Calculated properties

Q: What does r²SCAN+rVV10 give for La$_{4}$AsPTe$_{2}$ (P2/m)?
A: The elastic constant (C44) is 55.1 GPa, the elastic constant (C55) is 54.7 GPa, the elastic constant (C66) is 40.0 GPa, the elastic constant (C15) is -22.7 GPa, the elastic constant (C25) is 22.9 GPa and the elastic constant (C35) is 0.0 GPa.

Task: estimate the DFT-HSE06 result for C20H30Li2N2O12 (P-1).
Answer: calculated least direct gap 3.14 eV and calculated band gap with spin-orbit coupling 3.14 eV

Q: What does DFT-r2SCAN give for Sc$_{2}$GeO$_{5}$ (C2/c)?
A: The mean Bader charge (Sc) is 2.13 e, the mean Bader charge (Ge) is 2.49 e and the mean Bader charge (O) is -1.35 e.

Q: What does DFT-r2SCAN give for Rb₂KZn₂F₇ (I4/mmm, tetragonal)?
A: The volume is 15.2 Å³ per atom.

Q: What does DFT-r2SCAN give for Mo$_{3}$As$_{7}$ (Im$\bar{3}$m)?
A: The colour CIELAB (L*) is 77, the colour CIELAB (a*) is -4, the colour CIELAB (b*) is -4 and the colour CIELAB (C*) is 6.

Task: estimate the r²SCAN + SOC result for Rb₂KAg₃Bi₂ (R3̄m, rhombohedral).
Answer: valence spin splitting 0.00 meV, valence spin splitting coefficient α 0.00 eV Å, conduction spin splitting 0.00 meV and conduction spin splitting coefficient α 0.00 eV Å

Task: estimate the DFT-r2SCAN result for IrCoLa$_{4}$ (Cmmm).
Answer: mean Bader charge (La) 1.00 e, mean Bader charge (Co) -1.81 e and mean Bader charge (Ir) -2.20 e

Q: What does DFT-r2SCAN give for RhY$_{2}$Si$_{2}$ (P4/mbm)?
A: The interband ε2 (0.5 eV) is 25, the interband ε2 (0.75 eV) is 21, the interband ε2 (1 eV) is 22, the interband ε2 (1.25 eV) is 16, the interband ε2 (1.5 eV) is 15 and the interband ε2 (2 eV) is 15.

Q: What does DFT-r2SCAN give for CuNi$_{3}$Ge$_{2}$ (Imma)?
A: The field gradient Vzz (Cu) is -0.43 ×10²¹ V/m², the field gradient's asymmetry (Cu) is 0.85, the quadrupole coupling size (Cu) is 2.29 MHz and the highest NQR line (Cu) is 1.28 MHz.

Q: What does DFT-r2SCAN give for Sn$_{3}$Ag$_{2}$Ca$_{2}$ (Cmcm)?
A: The states at the Fermi level is 0.35 per eV per atom.

Task: estimate the DFT-r2SCAN result for Sc5PtCu2 (I4/mcm).
Answer: states at the Fermi level 1.05 per eV per atom

Q: What does r²SCAN shifted to the HSE06 gap give for SrGeO3 (P21/c)?
A: The refractive index at long wavelengths is 1.69, the electronic permittivity is 2.87, the refractive index at 589 nm is 1.71, the birefringence at long wavelengths is 0.049, the birefringence at 589 nm is 0.051 and the Abbe number is 51.